compound; system; functional; remark; result
(CH3)3CNH2 adsorbed on Mo(110) already carrying 10.7 CO adsorbates per square nanometre; 1.12 nm² surface supercell; RPBE//rev-vdW-DF2; the same calculation in rev-vdW-DF2 missed its lab check on clean surfaces; E_ads (negative if bound) 0.04 eV
incoming I atom adsorbed on Ru(0001) with 4.9 I per nm² already on the surface; 1.02 nm² surface supercell; optB88-vdW//rev-vdW-DF2; the same calculation in rev-vdW-DF2 missed its lab check on clean surfaces; "E_ads (negative if bound) -2.63 eV; change in E_ads with respect to the pristine surface (positive = less strongly bound) 0.98 eV"
O2 on the (111) face of iridium precovered by N,N′-dimethylacetamidinate at 2.5 per nm²; 1.61 nm² cell, Me-amd: N,N'-dimethylacetamidinate; rev-vdW-DF2; "this method missed its lab check on clean surfaces; an adsorbed state may be short-lived"; E_ads (negative if bound) -1.91 eV